Simulation summary

dried amorphous SiO2, with strained, exposed Si and 1.4 free OH per nm², Ge2H6 adsorbed, 1.45 nm² cell; ωB97M-V//r²SCAN+rVV10 (remark: not checked against measurements; one patch of a glass that a learned potential made; the slab has a lower form); molecular adsorption energy (negative if bound): -0.59 eV